Formula & Space group & System & Method & Calculated largest eigenvalue gap in the neighborhood of the Fermi level [eV] & Calculated energy of the lowest unoccupied state relative to the highest occupied state [eV] & experiment \\
\hline
BaAg$_{2}$SiSe$_{4}$ & I$\bar{4}$2m & Cd$_{Ag}$ defect, 12.5% Cd & HSE06 & 0.845 & 0.000 & undoped BaAg2SiSe4 (tetragonal, I-42m): band gap = 1.83 eV \\
A-type Y$_{2}$O$_{3}$ & - & Bi$_{Y}$ defect, 1 in 12 & RS-DDH & 5.334 & 5.334 & undoped Y2O3 (cubic, Ia-3): band gap = 5.6 eV \\